DFT results

Calculations on the gas-phase ligand exchange MoCp(CO)2(NO) + AlH3 → MoH(CO)2(NO) + AlH2Cp with PW6B95-D3(BJ)//ωB97X-D3(BJ) (remark: not checked against measurements; one step's saddle wasn't found in DFT) yield a transition-state enthalpy at 298 K (relative to the separated reactants, singlet path, step 1 of 2) of 21.4 kJ/mol.